DFT results

Nickel-site copper in Mn3Ni2O8 in C2/m, No. 12 (1 in 8) was studied in PBEsol, where its energy of substitution equals 0.57 eV.